Simulation summary

ordered CdS0.8Se0.2(100) slab (space group I-4, no. 82), 18.6 Å thick film by DFT-HSE06 -> specific surface energy 0.74 J m-2
Al4GaP2As3(100) slab (space group Imm2, no. 44), 4.0 Å thick film by PET-OMat-S (machine-learned potential) -> specific surface energy 0.59 J m-2
PtCo3Rh(11-20) slab (space group R3m, no. 160), 6.5 Å thick film by MACE-MPA-0 (machine-learned potential) -> specific surface energy 2.16 J m-2
CoIr2Ru(010) slab (space group Cm, no. 8), 5.4 Å thick film by DFT-PBEsol -> specific surface energy 3.45 J m-2
ZnCu2Au(100) slab (space group I-4m2, no. 119), 5.6 Å thick film by optB88-vdW (remark: doubtful: it includes the strain energy of another functional's geometry) -> specific surface energy 1.35 J m-2
ZnCaPH(11-20) slab (space group P63mc, no. 186), 9.9 Å thick film by HISS (remark: doubtful: it includes the strain energy of another functional's geometry) -> specific surface energy 0.79 J m-2
Ni3BaP2(100) slab (space group C2/m, no. 12), 13.2 Å thick film by DFT-r2SCAN -> specific surface energy 1.18 J m-2
NiZrSi(11-20) slab (space group P63mc, no. 186), 6.0 Å thick film by SevenNet-l3i5 (machine-learned potential) (remark: doubtful: the cells may differ in a second way, such as a distortion that only some of them made, so their differences needn't come from the stated change) -> specific surface energy 1.77 J m-2
ordered Mg0.25Zn0.75O(010) slab (space group P21/m, no. 11), 7.5 Å thick film by DFT (LDA) (remark: doubtful: it includes the strain energy of another functional's geometry) -> specific surface energy 1.99 J m-2
W8V(100) slab (space group I4/mmm, no. 139), 9.4 Å thick film by MACE-MPA-0 (machine-learned potential) -> specific surface energy 4.16 J m-2
PtLa2Ba(11-20) slab (space group R-3m, no. 166), 10.6 Å thick film by optB88-vdW (remark: doubtful: it includes the strain energy of another functional's geometry) -> specific surface energy 0.94 J m-2
Au2Zr(100) slab (space group I4/mmm, no. 139), 8.9 Å thick film by DFT-r2SCAN -> specific surface energy 1.87 J m-2
CrTi2Zr2N5(110) slab (space group I4/mmm, no. 139), 4.4 Å thick film by DFT-r2SCAN -> specific surface energy 1.40 J m-2
Cu2NaKTe2(11-20) slab (space group P-3m1, no. 164), 6.6 Å thick film by DFT (LDA) (remark: doubtful: it includes the strain energy of another functional's geometry) -> specific surface energy 0.53 J m-2
LaCoO3 (space group Pnma), (100) surface, 10.6 Å film by DFT-r2SCAN -> specific surface energy 1.34 J m-2
Ni3Sn-type Pt3U(0001) slab, 5.0 Å thick film by DFT (LDA) -> specific surface energy 1.68 J m-2